compound & case & functional & remark & solution energy (taking up rock-salt BaO and giving off monoclinic HfO2) [eV per Ba] \\
\hline
substrate-free HfO2 film with a thickness of 6 cation layers, cut parallel to the (001) plane of the polar Pca21 crystal & c polar, 52 Å² 1×2 cell, 2 × (OH⁻ on the P+ surface, H⁺ on the P− surface), 1 Ba replacing Hf in the outermost cation layer at P−, 1 oxygen vacancy per cell & r²SCAN+rVV10 & not checked against measurements & -2.253 \\